At the r²SCAN+rVV10 level, BaSrCd4N4 (C2/m) shows a volume per atom of 17 Å³ per atom. According to r2SCAN, CdZnSSe (Pmm2) ((001) biaxial strain, ε = +1.2%) has a volume per atom of 24 Å³ per atom. According to MACE-MPA-0 (machine-learned potential), CaCu4P2 (R-3m) has a volume per atom of 15 Å³ per atom. According to r²SCAN+rVV10, CrNi5 (Cmmm) has a volume per atom of 11 Å³ per atom.